Simulation summary

crystal	symmetry	theory	result
Cu2CdSiTe4	Fmm2	PBEsol+D3(BJ)	cell volume per atom 26.2 Å³/atom
VIr4Co3 intermetallic	I4/mmm	DFT-PBEsol	elastic constant C13 215.7 GPa; elastic constant C33 465.2 GPa; elastic constant C44 226.5 GPa; max. atomic spin moment ms 0.797 μB; Poisson's ratio νH in the Hill approximation 0.237; polycrystalline longitudinal elastic wave velocity vl 5.614 km/s